r2SCAN+D3(BJ)-ATM run on CsTlBr4 (P2_12_12_1), selenium substituting for bromine (site 1 of 4), dopant: Se, 6.25% (remark: doubtful) finished: net spin magnetic moment per cell = 0.333 μ_B, largest local magnetic moment (spin contribution) = 0.178 μ_B
r²SCAN run on PtPd6Ag (P4/mmm), neutral missing palladium atom (next to 2 Ag, 8 Pd and 2 Pt), 32-atom simulation cell finished: N(E) within ~0.4 eV of E_F = 1.417 states/eV per atom
HSE run on RuIr4Co3(110) surface (P4/mmm), 3.7 Å thick film finished: computed E_g = 0.00 eV
HSE run on Rb2As3 (Fmmm), neutral oxygen at an interstitial site, 30-atom simulation cell, Rb-rich chemical potentials (remark: doubtful: it includes the strain energy of another functional's geometry) finished: E_f = -1.81 eV
MACE-MPA-0 (machine-learned potential) run on Ca4Mg2Co3Rh (C2) finished: shear modulus (VRH average) = 19.23 GPa, Hill Young's modulus E_H = 49.70 GPa, highest phonon frequency at q = 0 for the cell used in the calculation = 251.7 cm^-1, mixing energy relative to Ca2MgRh2 and Ca2MgCo2 in the Immm structure = 5.645 meV/atom, Hill-averaged Poisson ratio = 0.292, longitudinal sound speed in the polycrystalline material = 4.199 km s⁻¹
HISS run on Ta2Mn3Si (P63/mmc), (10-10) surface, 12.5 Å film finished: computed E_g = 0.00 eV
HSE03 run on Nb2Sn3(001) surface (Cmce), 10.6 Å thick film finished: WF = 4.23 eV
HSE run on Hf2TiVO8 (Pmmm), tantalum substituting for hafnium (site 1 of 2), 1/6 substitution finished: N(E) within ~0.4 eV of E_F = 0.000 states/eV per atom, net spin magnetic moment per cell = 4 μ_B, largest local magnetic moment (spin contribution) = 1.520 μ_B
HSE run on La2PdGa10(101) surface (I4/mmm), 8.6 Å thick film finished: N(E) within ~0.2 eV of E_F = 0.316 states/eV per atom
HSE run on PtNi2Si3 (R3m), aluminum substituting for silicon (site 1 of 3), 1/12 substitution finished: substitutional energy = -0.67 eV
HSE run on ScAl2 (Cmmm), neutral Al vacancy, 72-atom cell finished: N(E) within ~0.4 eV of E_F = 0.331 states/eV per atom
BEEF-vdW run on orthorhombic YAlO3(001) surface, 10.3 Å thick film finished: electron affinity = 2.82 eV
HSE run on LaZnAl (P4/nmm), gallium substituting for aluminum, 1/8 substitution finished: N(E) within ~0.4 eV of E_F = 0.597 states/eV per atom
LDA run on BaAg2SiSe2Te2 (C2) finished: computed E_g = 0.34 eV
HSE12s run on TiAgIn, (11-20) film, about 9 Å thick, with Au for the outermost Ag finished: N(E) within ~0.2 eV of E_F = 0.757 states/eV per atom
GGA-PBEsol run on CaFePN (P4/nmm), (100) surface, 5.4 Å film finished: N(E) within ~0.2 eV of E_F = 0.452 states/eV per atom, spin polarization around the Fermi energy = -29.12 %, largest local magnetic moment (spin contribution) = 1.505 μ_B
r²SCAN run on Mn3Co (P4/mmm), nickel substituting for cobalt, 1/8 substitution (remark: doubtful) finished: N(E) within ~0.4 eV of E_F = 0.480 states/eV per atom, spin polarization around the Fermi energy = 6.27 %, net spin magnetic moment per cell = 40.34 μ_B, largest local magnetic moment (spin contribution) = 3.670 μ_B
LDA run on AlB2-type HfB2 (P6/mmm), lithium substituting for hafnium, 1/8 substitution (remark: doubtful: it includes the strain energy of another functional's geometry) finished: substitutional energy = 3.51 eV
HSE run on BaMg9Al3 (C2/m), Ag substituting for Mg (10-fold site), 1 in 36 (remark: doubtful) finished: N(E) within ~0.4 eV of E_F = 0.359 states/eV per atom
r²SCAN run on beta-CoSO4, neutral missing oxygen atom (1-fold site), 48-atom simulation cell (remark: not the ground state) finished: computed largest E_g near the Fermi energy = 1.449 eV, computed energy of the lowest unoccupied state relative to the highest occupied state = 1.449 eV
HISS run on HfNi2Si2(100) surface (P4/nmm), 7.4 Å thick film finished: N(E) within ~0.2 eV of E_F = 0.389 states/eV per atom
r²SCAN run on L10 VIr (P4/mmm), cadmium substituting for iridium, 1/16 substitution finished: a = 2.744 Å, lattice constant c = 3.663 Å, ⟨d⟩ from the doped site to its 12 NNs = 2.775 Å, relative change in mean atomic volume = 1.095 %
r2SCAN+D3(BJ) run on TaW3S2Se6 (P-6m2), Sb substituting for Se (site 2 of 3), 4.17% Sb finished: N(E) within ~0.4 eV of E_F = 0.285 states/eV per atom
PET-MAD-S 1.6 (machine-learned potential) run on Sc6Ga2N (Fm-3m) finished: longitudinal sound speed in the polycrystalline material = 5.848 km s⁻¹, transverse acoustic velocity v_T in polycrystalline form = 3.178 km s⁻¹, θ_D from elastic constants = 396.9 K